Simulation summary

Q: What does r2SCAN give for Cu3Ni2La3 in Cmcm (species: B N2)?
A: The energy given off on taking up solid B is 0.94 eV per B atom, the mass that the first step takes up as B is 0.6 %, the energy given off on taking up N2 is 5.67 eV per molecule and the mass that the first step takes up as N2 is 1.2 %.